First-principles data

crystal; method; remark; separation work [J m⁻²]
Hf₅Te₄(110)/AlNbO₄(201̄) interface; r2SCAN+rVV10; this method failed a lab check: work of separation; 1.26
Pm-3n V3Si(111) on P63mc GaN(0001)A; r2SCAN+rVV10; this method failed a lab check: work of separation; 4.34